Calculated properties

## Si-site Sb at the symmetric tilt grain boundary with (112) boundary plane and [1-10] tilt axis in C11b WSi2, area per solute atom of 0.82 nm²
RPBE results
remark: not checked against measurements; the solute relaxes over 1 Å off that site
segregation energy at the most stable site, relative to a substitutional site in bulk WSi2 (negative = favorable segregation): -1.11 eV